DFT results

## a-SiO2 capped with 2.1 trimethylsiloxy and 2.1 OH groups per nm², surface C atom (bonded to 3 H, and to O of the adsorbate; level with the adsorbate-free surface's top heavy atom) beside reacted O3 (turned into CH3O3 (with CH3 from the slab, on Si)), coverage 0.69 per nm²
r²SCAN+rVV10 results
remark: one small patch, and a learned potential made the glass; the surface is metastable, as it has a lower form; other products may be lower
bond length d(C-H): 1.09 Å
interatomic distance of the C-O bond (substrate to adsorbate): 1.43 Å

## HfO2 (amorphous, 6.7 surface OH per nm²), C atom (in a molecule with no bond to the surface; bonded to H and 2 C; one of 2 alike) of intact adsorbed pyrrole, coverage 0.84 per nm²
r²SCAN+rVV10 results
remark: one small patch, and a learned potential made the glass
bond length d(C-H): 1.08 Å
minimum bond distance r_min(C–C): 1.37 Å
upper end of the C–C bond-length range: 1.42 Å
vertical distance above the highest heavy atom of the adsorbate-free surface: -0.9 Å